First-principles data

1. orthorhombic HfZr₂TaMo₂ [Imm2], (001) in-plane biaxial strain of +3%: PBEsol electronic density of states near the Fermi level (within about 0.2 eV) 1.099 states/eV per atom, energy relative to the unstrained structure 16.96 meV atom⁻¹, average in-plane stress (σxx + σyy)/2 (tensile > 0) 4.579 GPa